First-principles data

Within TPSS, CSe2 (P63/mmc) is found to have a calculated band gap of 0.00 eV.
Within WC, rock-salt tantalum monocarbide (Fm3̄m) is found to have a density of states within about 0.2 eV of the Fermi energy of 0.311 states/eV per atom and an average Fermi velocity of 9.570 10⁵ m/s.
triclinic Ca₂LaRuO₆ (P1̄) was studied in vdW-DF-cx, where its magnetic moment per atom equals 0.30 μB per atom.
Within CAM-B3LYP, trigonal Hg₃Be₅S₇Se (P3m1) (+1.6% (101̄0) biaxial strain) is found to have a calculated band gap of 3.89 eV.